Simulation summary

[r2SCAN molecular dynamics] bare Si(100), with buckled dimers (p(2×2)), one impact of a neutral 25 eV Ar atom, incident along the normal, on a line that passes 1.79 Å from Si at the top and 0.84 Å from Si 1.4 Å below the top, slab at 0 K, depths below the host's highest atom, negative above it (remark: one trajectory, not a mean): distance from the projectile to its nearest atom (at 1.2 fs) = 3.77 Å, distance from the projectile to its nearest atom (at 7.1 fs) = 3.21 Å, distance from the projectile to its nearest atom (at 13 fs) = 2.71 Å, distance from the projectile to its nearest atom (at 19.1 fs) = 2.30 Å, distance from the projectile to its nearest atom (at 25.4 fs) = 2.08 Å, distance from the projectile to its nearest atom (at 32.3 fs) = 1.87 Å
[HSE06 (relaxed in HSE06) + transition-state theory with r2SCAN prefactors] an O vacancy in amorphous InGaZnO4 (cooled at 3 K/ps), 168-atom sample no. 3 (remark: a learned potential made the glass; not checked against measurements): log10 of the defect's diffusivity in cm²/s (at 100 °C, Fermi level at the conduction band minimum, with trapping at charge 0) = -18.8, log10 of the defect's diffusivity in cm²/s (at 200 °C, Fermi level at the conduction band minimum, with trapping at charge 0) = -15.0, log10 of the defect's diffusivity in cm²/s (at 300 °C, Fermi level at the conduction band minimum, with trapping at charge 0) = -12.6, log10 of the defect's diffusivity in cm²/s (at 400 °C, Fermi level at the conduction band minimum, with trapping at charge 0) = -11.0
[DFT (r2SCAN)] alpha-quartz SiO2 (P3221), interstitial H next to interstitial O, net spin 1 μB at charge 0 and 0 μB at charge -1, in a metastable form at charge -1 (remark: such values missed their lab check): relaxation energy (charge 0, from the geometry of charge -1) = 1.49 eV, Huang Rhys factor (charge 0, from the geometry of charge -1) = 36, effective phonon energy (charge 0, along the 0/-1 configuration coordinate) = 35 meV, relaxation energy (charge -1, from the geometry of charge 0) = 2.13 eV, Huang Rhys factor (charge -1, from the geometry of charge 0) = 46, effective phonon energy (charge -1, along the 0/-1 configuration coordinate) = 41 meV
[HSE06-D3//r2SCAN+rVV10] SiI4 adsorbed on hydroxylated m-HfO2(-111), 2.3 terminal + 2.3 bridging OH nm⁻², coverage 0.76 per nm², intact (remark: not checked against measurements; partly dissociated, with a bond stretched by over 18%; at best metastable, as a reacted form is lower in r2SCAN+rVV10): adsorption energy (negative if bound) = -1.84 eV
[transition-state theory on RPBE] one Mo adatom on Mo(110) with substitutional Sb at x = 0.25 in the first atomic layer (remark: not checked against measurements; the added element's arrangement is assumed; the prefactor is assumed, and may be tenfold off): rate per path of exchange with a surface atom (25 °C) = 4.5e+07 s⁻¹, rate per path of exchange with a surface atom (100 °C) = 6.1e+08 s⁻¹, rate per path of exchange with a surface atom (250 °C) = 1.3e+10 s⁻¹, rate per path of exchange with a surface atom (400 °C) = 7.4e+10 s⁻¹
[HSE06 (partly with r2SCAN force constants) + T-matrix and Boltzmann transport] β-silicon nitride, aluminum replacing silicon, charge -1, no free-carrier scattering, 1e20 defects/cm³, averaged over directions (remark: the same calculation in r2SCAN missed its lab check on dopants that give free carriers; the defect's scattering is probably a little low; this method makes the pure crystal's conductivity far too high; a defect's relative effect may be much too large): reduction of the lattice thermal conductivity at 300 K = 21 %
[PBEsol on rescaled r2SCAN geometries] ruthenium (P63/mmc), cleavage fracture on a (0001) plane decorated with Ca_Ru substitutional defects, 3.95 Ca per nm² or 1 per 4 primitive cells of the plane, neutral cell, cut between atomic planes 2.13 Å apart (remark: not checked against measurements): relaxed work of separation (both faces together) = 3.79 J/m²
[harmonic transition-state theory on RPBE//rev-vdW-DF2] reaction Ir(C2H4)2(Cp)* → Ir(cyclo[CCHCHCHCH])(C2H4)2* + H* on Ir(211) precovered with 5.5 H per nm², 1.82 nm² cell (remark: may be too fast, as any rise to the separated fragments isn't counted; the reactant is unbound in this method, so this means little): log10 of the forward rate constant in s⁻¹ (200 °C) = 4.5, log10 of the forward rate constant in s⁻¹ (300 °C) = 6.1, log10 of the forward rate constant in s⁻¹ (400 °C) = 7.3
[harmonic transition-state theory on r2SCAN+rVV10//rev-vdW-DF2] HBr(a) → Br(a) + H(a) dissociation step on the Si-terminated Mo3Si(110) facet (remark: the same calculation in rev-vdW-DF2 missed its lab check on barriers): log10 of the forward rate constant in s⁻¹ (200 °C) = 12.2, log10 of the forward rate constant in s⁻¹ (300 °C) = 12.2, log10 of the forward rate constant in s⁻¹ (400 °C) = 12.2, log10 of the backward rate constant in s⁻¹ (300 °C, per site at unit coverages) = 4.0, log10 of the reaction probability per collision from the gas (300 °C) = -0.1
[r2SCAN + T-matrix and Boltzmann transport] wurtzite gallium nitride, antimony replacing gallium, neutral, 1e20 defects/cm³, averaged over directions (remark: this method missed its lab check): lattice thermal conductivity at 200 K = 121 W/(m K), lattice thermal conductivity at 400 K = 71.1 W/(m K), lattice thermal conductivity at 600 K = 53.6 W/(m K)
[PBE0-D3(BJ)] gas-phase reaction Ni(acnac)2 → Ni(acnac) + acnac, acnac: 4-methylamino-3-penten-2-onato (remark: not checked against measurements; a ground state's spin is unsure): bond dissociation enthalpy at 298 K = 358.7 kJ/mol, reaction entropy at 298 K and 1 bar = 209 J/(mol K)
[RPBE ΔSCF on r2SCAN+rVV10 geometries] clean Co(0001) surface, C atom (in C8H10O2Ru; bonded to 3 C and Ru; one of 2 alike) of the adsorbed product of the step Ru(dmbd)(CO)3 → Ru(dmbd)(CO)2* + CO* (dmbd = 2,3-dimethylbutadiene), coverage 1.19 per nm² (remark: its lab check passed, but had no case like this; the product may have lower forms; a charge-transfer final state, so the main line may lie higher): core-level C 1s binding energy (from the Fermi level, calibrated to one measured line) = 284.62 eV
[PBE0-D3(BJ)] gaseous Hf(CF3)(NMe2)3: Hf-C distance (centre to ligand) = 2.320 Å, Hf-N distance (centre to ligand) = 2.008 Å, intrinsic atomic orbital charge on the central Hf = 1.30 e, Bader charge on the central Hf = 2.38 e
[RPBE on rescaled rev-vdW-DF2 geometries] substitutional Cu impurity at a lattice site 4.0 Å beneath the (110) surface of Rh (remark: the same calculation in rev-vdW-DF2 missed its lab check on pure metals): substitution energy (Cu taken from solid Cu, Rh returned to solid Rh) = 0.25 eV, segregation energy (from the like site 5.2 Å deep, negative if this site is favored) = 0.00 eV
[DFT (PBEsol)] W (Im-3m), Ge migration by the vacancy mechanism, path: the lowest for long-range travel, on W's site, paired with a vacancy of W (remark: this method missed its lab check): migration volume (positive if pressure raises the barrier) = 0.1 Å³, slope of the migration barrier with tensile biaxial strain in the (110) plane (minimum over orientations) = -75 meV/%, slope of the migration barrier with tensile biaxial strain in the (110) plane (maximum over orientations) = 53 meV/%, slope of the migration barrier with tensile strain under uniaxial stress along [100] (minimum over orientations) = -12 meV/%, slope of the migration barrier with tensile strain under uniaxial stress along [100] (maximum over orientations) = 4 meV/%
[HISS] Si vacancy near the interface of SiO2 on the polar faces of 4H-SiC (model 4), 3.8 Å into the 4H-SiC from interface 2, the C face, (000-1), of 4H-SiC against SiO2, at a site bonded to 4 C, Fermi level at the VBM of 4H-SiC, against Si (remark: one site in one model; the defect moves or rebonds away from this site; not checked against measurements): formation energy (charge +2) = 4.30 eV, formation energy (charge +1) = 5.74 eV, formation energy (charge 0) = 7.97 eV